Computed values

Compound	Functional	Remark	Base-10 logarithm of the compensating charge per cubic centimeter
WS2 doped to 10^20.35 cm⁻³ with tantalum and grown at 700 °C with the anion chemical potential a fraction 0.6 of the way from the anion-poor to the anion-rich limit	HSE06 defect energies with mass action	an upper limit	12